Simulation summary

| Crystal | System | Method | Remark | log10(rate on W(110) / rate on hydroxylated SiC) at 150 °C | log10(rate on W(110) / rate on hydroxylated SiC) at 250 °C | log10(rate on W(110) / rate on hydroxylated SiC) at 350 °C |
|---|---|---|---|---|---|---|
| bare W(110) versus 4H-SiC(0001), with one OH on each top Si atom | initial uptake of tetrakis(dimethylamido)hafnium after the inhibitor (dimethylamino)trimethylsilane (100 Pa; a layer with a one-molecule gap in each cell wherever it stays), precursor partial pressure 10 Pa | transition-state theory on r2SCAN+rVV10 (no better than guessing on published processes) | this method missed its lab check on sticking probabilities; first steps on ideal surfaces, not a film's selectivity; this approach missed its lab check on selectivity; uptake on W(110) may be too high; uptake on hydroxylated SiC may be too high | 0.0 | 0.4 | 2.0 |